DFT results

Task: estimate the HSE result for a Si dangling bond bonded to two O atoms and one Si atom near the interface between SiO2 and Si(111) (1.4 Å into the amorphous SiO2 from interface 1, total charge 0, reaction: Si• + HCl → Si-Cl + H) (remark: one path at one site in one model; an end point may not be fully relaxed; not checked against measurements).
Answer: asymptotic reaction energy (separated reactants to separated products) 0.04 eV

Q: What does r2SCAN+rVV10 give for an N-Ga3 dangling bond near the polar GaN/Si3N4 interfaces (1.0 Å into the GaN from interface 2, the N face, (000-1), of GaN against Si3N4, total charge 0, reaction: N• + H2 → N-H + H) (remark: one path at one site in one model; not checked against measurements)?
A: The asymptotic reaction energy (separated reactants to separated products) is 0.50 eV.

Q: What does r²SCAN give for a Ge dangling bond bonded to two Si atoms and one Ge atom near the interface between SiO2 and fully relaxed Si0.5Ge0.5(001) (1.4 Å into the Si0.5Ge0.5 from interface 1, total charge 0, reaction: Ge• + H2 → Ge-H + H) (remark: one path at one site in one model; the same calculation in HSE06 missed its lab check)?
A: The asymptotic reaction energy (separated reactants to separated products) is 1.58 eV.

Q: What does LC-ωPBE give for three-coordinated Si defect (2 × Si, 1 × O neighbors) near the interface of Si(001) with a SiO2/HfO2 stack, SiO2 next to the Si (0.6 Å into the Si from interface 1, the upper (001) face of Si against SiO2, total charge 0, reaction: Si• + HCl → Si-Cl + H) (remark: one path at one site in one model; not checked against measurements)?
A: The asymptotic reaction energy (separated reactants to separated products) is 0.58 eV.